1. TiSHI in R3m: rVV10 single-crystal elastic constant C13 11.90 GPa, single-crystal elastic constant C33 55.75 GPa, single-crystal elastic constant C44 8.59 GPa, median photon energy hν for optical transitions 3.067 eV, polycrystalline Poisson's ratio ν (Hill average) 0.284
2. YCdAsO in P4/nmm: r2SCAN meta-GGA single-crystal elastic constant C13 43.88 GPa, single-crystal elastic constant C33 109.4 GPa, single-crystal elastic constant C44 16.80 GPa, polycrystalline Poisson's ratio ν (Hill average) 0.316, polycrystalline longitudinal elastic wave velocity vl 4.337 km/s, polycrystalline shear wave velocity 2.251 km/s
3. Pd2InTe in P-6m2: BLYP single-crystal elastic constant C13 64.98 GPa, single-crystal elastic constant C33 95.13 GPa, single-crystal elastic constant C44 39.44 GPa, polycrystalline Poisson's ratio ν (Hill average) 0.363, polycrystalline longitudinal elastic wave velocity vl 3.630 km/s, polycrystalline shear wave velocity 1.682 km/s
4. CaLaPTe in R3m: r2SCAN meta-GGA single-crystal elastic constant C13 34.62 GPa, single-crystal elastic constant C33 85.92 GPa, single-crystal elastic constant C44 38.53 GPa, polycrystalline Poisson's ratio ν (Hill average) 0.241, polycrystalline longitudinal elastic wave velocity vl 4.599 km/s, polycrystalline shear wave velocity 2.687 km/s
5. LiTaTe2 in P63/mmc: WC single-crystal elastic constant C13 37.27 GPa, single-crystal elastic constant C33 80.20 GPa, single-crystal elastic constant C44 38.15 GPa, polycrystalline Poisson's ratio ν (Hill average) 0.237, polycrystalline longitudinal elastic wave velocity vl 3.690 km/s, polycrystalline shear wave velocity 2.165 km/s
6. PbGeTeO6 in P312: r2SCAN meta-GGA single-crystal elastic constant C13 65.34 GPa, single-crystal elastic constant C33 129.4 GPa, single-crystal elastic constant C44 43.84 GPa, polycrystalline Poisson's ratio ν (Hill average) 0.302, polycrystalline longitudinal elastic wave velocity vl 5.279 km/s, polycrystalline shear wave velocity 2.814 km/s
7. TaRh in P4/mmm: DFT (PBEsol) single-crystal elastic constant C13 193.6 GPa, single-crystal elastic constant C33 421.0 GPa, single-crystal elastic constant C44 123.3 GPa, polycrystalline Poisson's ratio ν (Hill average) 0.340, polycrystalline longitudinal elastic wave velocity vl 5.021 km/s, polycrystalline shear wave velocity 2.474 km/s
8. Ca2PbO3 in P-3m1: DFT (PBEsol) single-crystal elastic constant C13 71.17 GPa, single-crystal elastic constant C33 197.5 GPa, single-crystal elastic constant C44 66.18 GPa, polycrystalline Poisson's ratio ν (Hill average) 0.257, polycrystalline longitudinal elastic wave velocity vl 5.549 km/s, polycrystalline shear wave velocity 3.173 km/s